| Crystal | System | Theory | Remark | Result |
|---|---|---|---|---|
| fluorine ad-atom on a free-standing single sheet of hexagonal BN | - | DFT-HSE06 | depends on the cell's size; such values missed their lab check | transition level above valence band (+1/0) -0.54 eV; transition level relative to the vacuum level (+1/0) -7.11 eV |
| 4H-CSi | As$_{i}$ defect | G₀W₀@r²SCAN + r²SCAN relaxation energies | a lower state may be missing; the guest may have taken a host atom's site; the host's gap may be too narrow; not converged with the cell's size; not checked against measurements | transition level above valence band (+2/+1) 1.49 eV; transition level above valence band (+1/0) 1.97 eV; transition level above valence band (0/-1) 2.93 eV |
| monoclinic HfO$_2$ | Co$_{Hf}$ defect, overall spin moment 4 μB when the defect charge is -1, 3 μB when it is -2 | DFT-r2SCAN | this method missed its lab check | transition level above valence band (-1/-2) 1.79 eV; transition level below conduction band (-1/-2) 2.79 eV |
| zinc-blende Ge$_{0.5}$Si$_{0.5}$ | Re$_{Ge}$ defect | DD-RSH-CAM | spin-orbit coupling matters here, and is left out; less sure for a partly filled d or f shell | transition level above valence band (0/-1) 0.08 eV; transition level below conduction band (0/-1) 0.93 eV |
| 2H-MoSe$_2$ | Ru$_{i}$ defect | DD-RSH-CAM | a lower state may be missing; less sure for a partly filled d or f shell; a charge may not be stable; this method missed its lab check | transition level above valence band (0/-1) 1.01 eV; transition level below conduction band (0/-1) 0.37 eV; transition level above valence band (-1/-2) 1.22 eV; transition level below conduction band (-1/-2) 0.16 eV |
| O-site N dopant in a-In$_2$O$_3$ | site: O, original bonds: O–In 2.09 Å, O–In 2.14 Å, O–In 2.17 Å | DFT-r2SCAN | a learned potential made the glass; not checked against measurements, and a related check on crystals missed; one site in one model | transition level above valence band (+1/-1) 1.34 eV |
| a vacancy of Mo beside an adatom of H in free-standing monolayer 2H-MoS2 | - | DFT-HSE06 | such values missed their lab check | transition level above valence band (+1/0) 0.22 eV; transition level below conduction band (+1/0) 2.00 eV; transition level relative to the vacuum level (+1/0) -6.16 eV; transition level above valence band (0/-1) 1.30 eV; transition level below conduction band (0/-1) 0.92 eV; transition level relative to the vacuum level (0/-1) -5.07 eV |
| oxygen interstitial in a-InGaZnO$_4$ | at a site where it rests at charge 0 as a peroxide ion, with O bonded to Zn at 1.97 Å, Zn at 2.02 Å, In at 2.52 Å, and O bonded to Ga at 1.92 Å, In at 2.23 Å | HSE06 (relaxed in HSE06) | a learned potential made the glass; not checked against measurements, and a related check on crystals missed; one site in one model | transition level above valence band (0/-2) 1.70 eV |